1. wurtzite AlN, substitutional Ge on the Al site neighboring substitutional Mg on the Al site (Ge_Al–Mg_Al), charge +1, spin 1/2, about Cs symmetry, nucleus: Ge with 4 N at 1.85 to 1.88 Å, part of the defect, 4.95 Å from the atom with the most spin: r2SCAN on HSE06 geometries (remark: the isotropic part lacks core polarization) isotropic ⁷³Ge hyperfine coupling a 0.51 MHz, axial ⁷³Ge hyperfine coupling b (A∥ = a + 2b) -0.12 MHz
2. amorphous In-Zn-O with In:Zn = 2:1, O atom (neighbours Zn at 2.01 Å (which has 4 O), In at 2.11 Å (5 O), In at 2.20 Å (5 O), In at 2.32 Å (4 O); 3.29 Å from the defect) at an O vacancy (charge 0; the missing O was bonded to 3 In; nearest metals In at 1.4 Å, In at 2.1 Å, In at 2.4 Å, In at 3.3 Å and In at 3.3 Å), convolved with a 1 eV broadening function, energies calibrated on the observed peak of ZnO: LAK with a full core hole on r2SCAN geometries (remark: such values missed their lab check; a learned potential made the glass) onset of the O K-edge absorption (where the cross-section reaches 0.25 Mb) 531.54 eV, centroid of the O K-edge absorption (over 528 to 548 eV) 538.02 eV, peak energy of the O K-edge absorption (1st of 2 peaks) 533.0 eV, peak energy of the O K-edge absorption (2nd of 2 peaks) 535.1 eV
3. the aqueous cleavage of the Ge-Ge bond of Ge(GeH3)2(OH)-GeH3 (a cluster model of germanium) by NH2O⁻, 3 further explicit waters, etchant at 1 mol/L, an alternative to the lowest path found, associative path: ωB97M-V/C-PCM//B3LYP-D4 (remark: this method missed its lab check; ωB97M-V's barriers for Ge and SiGe are far above those from measured etch rates) Gibbs energy barrier at 25 °C (largest rise from the reactants or any minimum reached first) 76.4 kJ/mol
4. NiSi2 (space group Fm-3m, #225), substitutional Cr on the Si site (Cr_Si): RPBE on r2SCAN geometries (remark: not checked against measurements) solution energy (against bulk Cr and bulk Si) 0.36 eV
5. bare β-Ga2O3(010), surface Ga atom (bonded to 3 O, and to Cl of the adsorbate; 0.1 Å below the adsorbate-free surface's top heavy atom; Ga-O 1.80 to 1.88 Å, Ga-adsorbate Cl 2.27 Å) beside reacted SiHCl3 (split into Cl2HSi (on Ga and O) and Cl (on Ga)), coverage 0.73 per nm²: r2SCAN on r2SCAN+rVV10 geometries (remark: the surface is metastable, as it has a lower form; other products may be lower) Bader charge of Ga (ground state) 1.85 e, Bader charge of Ga (with the core hole, counting its charge) 2.21 e
6. Ni2Al3 (space group P-3m1), Au on Al's site, the lowest of the inequivalent sites: r²SCAN Bader charge of Au -1.38 e, magnetic moment of Au 0 μB, relaxation volume 3.7 Å³, shortest Au-Ni distance 2.54 Å, shortest Au-Al distance 2.63 Å
7. adsorbate-free hexagonal La2O3(0001) surface, reaction La* + NbCl5(g) → [1 Nb in La's place, with 2 Cl adsorbed]* + LaCl3(g) at a top La atom (originally bonded to 6 O), in-plane supercell area: 1.20 nm2: r2SCAN+rVV10 (remark: not checked against measurements) reaction energy of the conversion -3.26 eV
8. a-InGaZnO (In:Ga:Zn = 5:1:6), In atom (bonded to 6 O; 3.74 Å from the defect) at an O vacancy (charge +2; the missing O was bonded to 1 In and 3 Zn; nearest metals Zn at 2.2 Å, In at 2.3 Å, Zn at 2.3 Å, Zn at 2.9 Å and Zn at 3.7 Å): HSE06 on r2SCAN geometries (remark: such values missed their lab check, which had only other elements; a learned potential made the glass; includes a lasting rearrangement of the glass; the sign means little, as η is near 1) quadrupole coupling C_Q of ¹¹⁵In 156 MHz
9. gas-phase intermediate on the protolysis route from Ta(NH2)Br4 + NH3 to Ta(NH2)2Br3 + HBr, S = 0, reacting bonds present: only the original H-N and the newly formed Ta-N: PW6B95-D3(BJ)//ωB97X-D3(BJ) (remark: not checked against measurements) enthalpy at 298 K relative to the separated reactants 21.6 kJ/mol
10. α-Al2O3 (space group R-3c, #167), substitutional Ca on the Al site neighboring substitutional Hf on the Al site (Ca_Al–Hf_Al), charge +2, spin 1, about C1 symmetry, nucleus: O with 4 Al at 1.87 to 2.20 Å and 1 O at 2.14 Å, with the most spin: r2SCAN on HSE06 geometries quadrupole coupling eQVzz/h of ¹⁷O -7.82 MHz, net spin on the atom (in its Voronoi cell) 0.472 electrons
11. clean tetragonal W2N(001) with the β-Mo2N structure, ordered monolayer of the amine C12H27N (R-NH2 → RNH2*, R = dodecyl), 5.46 molecules/nm², 1 per cell: rev-vdW-DF2 (remark: this kind of calculation missed its lab check; such changes were mostly too negative; its size may be too small, as electrons can leak through the layer) change in work function on coating -2.59 eV
12. dissociation of adsorbed Al(CH3)3 into adsorbed Al(CH3)2 and CH3 on Al-terminated RuAl(100) with 14.9 preadsorbed F atoms per nm², periodic surface cell of 1.07 square nanometres: r2SCAN+rVV10//rev-vdW-DF2 (remark: the same calculation in rev-vdW-DF2 missed its lab check on clean surfaces' barriers; the surface itself rearranges) activation barrier from the adsorbed reactant 0.48 eV, reverse activation barrier from the separately adsorbed products 1.25 eV
13. HfSiO4 (space group I41/amd, #141), antisite Si on the Hf sublattice neighboring substitutional Ti on the Hf site (Si_Hf–Ti_Hf), +1 charge state, S = 1/2, symmetry close to C1: PBEsol on HSE06 geometries net spin on all the Hf atoms -0.01 electrons, net spin on all the O atoms 1.03 electrons, net spin on all the Si atoms -0.01 electrons, net spin on all the Ti atoms 0.00 electrons
14. one F atom replacing one O atom in a-InGaZnO4 cooled at a rate of 270 K ps⁻¹: HISS (remark: a learned potential made the glass; not checked against measurements; the sites that gave a value needn't be typical) standard deviation over sites of the Fermi level, counted upwards from the conduction band minimum, at which the ion takes two electrons and parts into a neutral O vacancy and a distant ion (charge +1) 0.23 eV
15. hydroxylated monoclinic HfO2(-111), with 2.3 terminal OH, 2.3 bridging OH and 2.3 H2O per nm², N atom (bonded to 2 C and Hf, and to Hf of the surface) of intact adsorbed Hf(NEtMe)4, coverage 0.76 per nm²: PBEsol ΔSCF on r2SCAN+rVV10 geometries (remark: its lab check passed, but had no case like this; at best metastable, as a reacted form is lower; a bond of the surface opens) core-level N 1s binding energy (from the vacuum level of the adsorbate-free surface, calibrated to one measured line) 402.85 eV
16. vapor-phase ligand metathesis of AlH2F with SiH4 giving AlH3 and SiH3F: ωB97X-D3(BJ) Al-F distance (reacting bond in the first reactant) 1.66 Å, Al-F Mayer bond order (reacting bond in the first reactant) 1.08, Hirshfeld charge on the Al in the first reactant 0.61 e, Si-H distance (reacting bond in the second reactant) 1.48 Å, Si-H Mayer bond order (reacting bond in the second reactant) 0.96, Hirshfeld charge on the Si in the second reactant 0.29 e